Calculated properties

With ωB97X-D3(BJ), we obtain for the oxidative addition reaction PtCl2(CO)2 + GeH4 → PtH(GeH3)Cl2(CO)2 in the gas phase a Hirshfeld (stockholder) charge of platinum in the product of 0.34 e.